Calculated properties

Pb<sub>3</sub>S<sub>2</sub>Te in No. 12, Immm-ordered
functional: PET-OMat-S (machine-learned potential)
total energy with respect to the C2/c-ordered phase: 3.886 meV per atom